Computed values

When BiGaGe2Te5 (R3m) is calculated with TASK, the density of states within about 0.4 eV of the Fermi energy is 0.259 states/eV per atom.

When the point defect Hf_Ti (site 1 of 2) in N4Ti3Zr (Pmmm) (on 1 of 12 sublattice sites) is calculated with vdW-DF2, the density of states within about 0.4 eV of the Fermi energy is 0.420 states/eV per atom.

We ran DFT-r2SCAN on the point defect Vac_Pb⁰ (next to 2 S and 4 Se) in Pb7S3Se4 (C2/m) (28-atom supercell) and found that its avg. 1NN radial relaxation around the defect (+ outward, − inward) is 0.098 Å and its maximum host-atom displacement Δr_max is 0.227 Å.

We ran PBEsol+SOC on AgHf3Mn2(110) (P4/mmm) (film 4.4 angstroms in thickness) and found that its density of states within about 0.2 eV of the Fermi energy is 1.172 states/eV per atom, its highest spin moment of any atom is 1.691 μB and its max. abs. orbital moment on a single atom is 0.025 μB.

When Ga2La5 (Ibam) is calculated with DFT-PBEsol, the calculated band gap is 0.00 eV.

When the point defect Al_Cd (site 2 of 3) in Cd3Se5TeZn3 (Cm) (on 1 of 9 sublattice sites) is calculated with DFT-r2SCAN, the lattice parameter a is 14.07 Å, the b-axis length is 4.222 Å, the c is 11.92 Å, the average distance from the dopant site to its 4 nearest neighbors is 2.476 Å and the relative change in volume per atom is -0.110 %.

When Pb3Se4Sn(110) (P4/mmm) (film 12.1 angstroms in thickness) is calculated with HISS, the valence band maximum below the vacuum level is 4.69 eV.

We ran DFT-r2SCAN on Cd substituting for Cu in MgCu2SnSe4 (Pmn21) (1 in 8) and found that its calculated maximum gap around the Fermi energy is 0.827 eV and its calculated energy gap between occupied and unoccupied states is 0.000 eV.

When the point defect Nb_Mg in B1 MgO (6.25% Nb-doped) is calculated with DFT-PBEsol, the total spin moment m_s of the cell is 3 μB and the highest spin moment of any atom is 1.592 μB.

We ran DFT-HSE06 on a neutral Ba vacancy in BaPtP2 (P2/m) (32-atom cell, from the pure elements) (remark: doubtful: it includes the strain energy of another functional's geometry) and found that its formation enthalpy is 3.45 eV.

We ran DFT-HSE06 on IMgSbSe2 (C2/m) and found that its lattice parameter a is 13.54 Å, its b-axis length is 4.038 Å, its c is 10.37 Å, its theoretical density is 5.052 g/cc, its average nearest-neighbor distance is 2.693 Å and its lattice parameter β (conventional cell) is 91.66 °.

We ran vdW-DF3-opt2 on Ba3H8Ni2Sr (Amm2) and found that its ΔE_mix vs. I4/mmm Sr2NiH4 and I4/mmm Ba2NiH4 is 6.205 meV/atom.

When I2PdTe (P2_1/m) is calculated with r2SCAN+D3(BJ), the density of states within about 0.4 eV of the Fermi energy is 0.181 states/eV per atom.

We ran DFT-HSE06 on Au substituting for Ti in TiPd2 (I4/mmm) (11.1% Au) and found that its density of states within about 0.4 eV of the Fermi energy is 0.415 states/eV per atom.

We ran DFT-HSE06 on a neutral Ag vacancy (site 1 of 2) in Cs2Ag2ZrS3Se (P1) (36-atom cell) and found that its calculated maximum gap around the Fermi energy is 3.013 eV and its calculated energy gap between occupied and unoccupied states is 0.000 eV.

When Se4SnW (P2/m) is calculated with rVV10, the density of states within about 0.4 eV of the Fermi energy is 0.472 states/eV per atom.

We ran DFT-PBEsol on GeMg4O8Sn (F-43m) and found that its static ε_r is 9.4.

When CoCu2Ni(11-20) (R-3m) (film 6.2 angstroms in thickness) is calculated with HISS, the calculated band gap is 0.00 eV.

When the point defect Mg_Bi in BiNa2Te4Y (P2/m) (on 1 of 4 sublattice sites) is calculated with SevenNet-l3i5 (machine-learned potential), the substitution energy is -1.10 eV.

When a slab cut parallel to the (100) plane of Ga3In (film thickness ca. 8 Å, Miller indices {110} referred to the underlying tetragonal lattice) is calculated with HISS, the vacuum work function is 4.28 eV.

When the point defect Te_Br in BrIO2Y2 (P4mm) (on 1 of 4 sublattice sites) is calculated with r2SCAN+D3(BJ), the total spin moment m_s of the cell is 1 μB.

When the point defect S_O (site 2 of 10) in Nb3O10Ta (P1) (on 1 of 20 sublattice sites) is calculated with HISS, the calculated maximum gap around the Fermi energy is 3.002 eV and the calculated energy gap between occupied and unoccupied states is 3.002 eV.

When Mn2Pt3Ti(010) (Cmmm) (film 17.7 angstroms in thickness) is calculated with DFT (LDA) (remark: not the ground state; doubtful: it includes the strain energy of another functional's geometry), the surface energy per unit area is 2.69 J m⁻².

When Bi3KMg4 (P4/mmm) is calculated with DD-r2SCANH, the calculated maximum gap around the Fermi energy is 1.070 eV and the calculated energy gap between occupied and unoccupied states is 1.070 eV.